Calculated properties

tetragonal AlMoRh2(1 1 0) (P4/mmm), t_film = 9.9 Å by r²SCAN → near-Fermi-level density of states (DOS, window half-width ≈ 0.2 eV) 0.725 states/eV per atom
tetragonal Al2BaPt2(1 0 0) (I4/mmm), t_film = 8.5 Å by r²SCAN (remark: doubtful) → near-Fermi-level density of states (DOS, window half-width ≈ 0.2 eV) 0.459 states/eV per atom
Ba3SnCl2, (010) film, about 10 Å thick (on the ordered crystal's own axes), with Pb for the outermost Ba by GGA-PBEsol → near-Fermi-level density of states (DOS, window half-width ≈ 0.2 eV) 0.305 states/eV per atom
Zr2Sn (I4/mmm), (101) surface, 13.8 Å film by r²SCAN → near-Fermi-level density of states (DOS, window half-width ≈ 0.2 eV) 0.718 states/eV per atom
hexagonal C2InSZr4 (P-6m2) by HISS → near-Fermi-level density of states (DOS, window half-width ≈ 0.2 eV) 0.173 states/eV per atom
orthorhombic CoFeNi3(0 0 1) (Cmcm), t_film = 3.5 Å by HISS (remark: doubtful: the cells may be in different spin or electronic states, so their differences needn't come from the stated change) → near-Fermi-level density of states (DOS, window half-width ≈ 0.2 eV) 0.132 states/eV per atom, near-E_F spin polarization 57.22 %, largest local magnetic moment (spin contribution) 3.392 Bohr magnetons
triclinic AlCu5Pt4(1 0 0) (P-1), t_film = 8.4 Å by BEEF-vdW → near-Fermi-level density of states (DOS, window half-width ≈ 0.2 eV) 0.367 states/eV per atom
tetragonal CuGa4Y5(1 0 1) (P4/mmm), t_film = 10.2 Å by HSE → near-Fermi-level density of states (DOS, window half-width ≈ 0.2 eV) 0.635 states/eV per atom
monoclinic Ag2CuIn4(0 0 1) (C2/m), t_film = 10.5 Å by GGA-PBEsol (remark: doubtful) → near-Fermi-level density of states (DOS, window half-width ≈ 0.2 eV) 0.424 states/eV per atom
monoclinic S5SeTa2W (Cm), nanosheet, 1 monolayer by r²SCAN-L → near-Fermi-level density of states (DOS, window half-width ≈ 0.2 eV) 0.580 states/eV per atom
tetragonal HfNbSnTi (P4mm) by OFR2 → near-Fermi-level density of states (DOS, window half-width ≈ 0.2 eV) 0.696 states/eV per atom, Fermi velocity averaged over the Fermi surface 3.707 10⁵ m/s
BaYPt2P2 (P-3m1) by r²SCAN → near-Fermi-level density of states (DOS, window half-width ≈ 0.2 eV) 0.213 states/eV per atom
In10Sn4Bi (I4/m), (100) surface, 11.2 Å film by r²SCAN (remark: doubtful) → near-Fermi-level density of states (DOS, window half-width ≈ 0.2 eV) 0.305 states/eV per atom
Nb2Ru (P-3m1), (11-20) surface, 6.7 Å film by GGA-PBEsol (remark: doubtful) → near-Fermi-level density of states (DOS, window half-width ≈ 0.2 eV) 0.921 states/eV per atom
CaRuSn, slab cut parallel to the (100) plane, thickness ≈ 9 Å, indices referred to the ordered cell, Cd substituted for the outermost Ca by HISS (remark: doubtful: a label or description may not fit the structure that was computed) → near-Fermi-level density of states (DOS, window half-width ≈ 0.2 eV) 0.525 states/eV per atom
NiAl2 (Immm), (100) surface, 6.2 Å film by HSE → near-Fermi-level density of states (DOS, window half-width ≈ 0.2 eV) 0.225 states/eV per atom
rhodium, slab cut parallel to the (001) plane, t ≈ 9 Å, outermost Rh atoms replaced with Ru by LDA → near-Fermi-level density of states (DOS, window half-width ≈ 0.2 eV) 1.487 states/eV per atom
trigonal In2MgSc3(10-10) (P-3m1), t_film = 8.6 Å by r²SCAN+D3(BJ) → near-Fermi-level density of states (DOS, window half-width ≈ 0.2 eV) 0.953 states/eV per atom
tetragonal Al3Ni2Ta(1 1 0) (P4/mmm), t_film = 4.0 Å by WC (remark: doubtful) → near-Fermi-level density of states (DOS, window half-width ≈ 0.2 eV) 0.541 states/eV per atom
tetragonal AsLaNiRhSn(1 0 1) (P4/nmm), t_film = 11.9 Å by optB86b-vdW → near-Fermi-level density of states (DOS, window half-width ≈ 0.2 eV) 0.676 states/eV per atom
Ru4PdSi5 (P4/mmm) by GGA-PBEsol → near-Fermi-level density of states (DOS, window half-width ≈ 0.2 eV) 0.207 states/eV per atom
HfRhNiZn (I-4m2) by r²SCAN → near-Fermi-level density of states (DOS, window half-width ≈ 0.2 eV) 0.320 states/eV per atom, Fermi velocity averaged over the Fermi surface 6.140 10⁵ m/s
CoFeMn2, slab cut parallel to the (11-20) plane, t ≈ 7 Å, outermost Mn atoms replaced with Ti by r²SCAN (remark: doubtful) → near-Fermi-level density of states (DOS, window half-width ≈ 0.2 eV) 1.002 states/eV per atom, near-E_F spin polarization -21.32 %, largest local magnetic moment (spin contribution) 3.432 Bohr magnetons
tetragonal BIrNSr(1 0 0) (P4/nmm), t_film = 16.9 Å by optB88-vdW → near-Fermi-level density of states (DOS, window half-width ≈ 0.2 eV) 0.486 states/eV per atom